[DFT (PBEsol)] TiFe₈Ru₂Si₉(0001) (space group R3̄m), spin-unpolarized: surface energy = 2.26 J/m2
[DFT (r2SCAN)] Rb2K4O (space group I4/mmm), (101) surface: surface energy = 0.12 J/m2